{"compound": "the reactant complex of the gas-phase protolysis WO2Cl2 + (CH3)2NNH2 → WO2(CH3N(CH3)NH)Cl + HCl", "system": "singlet", "method": "ωB97X-D3(BJ)", "H-Cl distance (bond that the reaction forms) [Å]": 2.51, "H-Cl Mayer bond order (bond that the reaction forms)": 0.04}
{"compound": "saddle point of the gas-phase InCl3 + CH3C(O)OH → In(CH3C(O)O)Cl2 + HCl protolysis step", "system": "singlet path", "method": "ωB97X-D3(BJ)", "H-Cl distance (forming bond) [Å]": 1.32, "H-Cl Mayer bond order (forming bond)": 0.87}
{"compound": "prereaction complex for gas-phase formation of WO2(NH2)2 and HCl from WO2(NH2)Cl and NH3 by protonolysis", "system": "singlet", "method": "ωB97X-D3(BJ)", "H-Cl distance (bond that the reaction forms) [Å]": 2.95, "H-Cl Mayer bond order (bond that the reaction forms)": 0.00}
{"compound": "saddle point of the gas-phase ReCl5 + (CH3)3CNH2 → Re((CH3)3CNH)Cl4 + HCl protolysis step", "system": "triplet path", "method": "ωB97X-V", "H-Cl distance (forming bond) [Å]": 1.42, "H-Cl Mayer bond order (forming bond)": 0.68}